{"compound": "Fe2Co2Au3", "space_group": "I4mm", "method": "PET-OMat-S (machine-learned potential)", "elastic constant C44 [GPa]": 55.88}
{"compound": "ScBa2SbO6", "space_group": "#123", "method": "SevenNet-l3i5 (machine-learned potential)", "elastic constant C44 [GPa]": 81.95, "isotropic Poisson ratio (VRH)": 0.222, "longitudinal sound speed in the polycrystalline material [km s⁻¹]": 6.160, "polycrystalline transverse sound velocity [km s⁻¹]": 3.684, "elastic Debye temperature θD [K]": 497.8}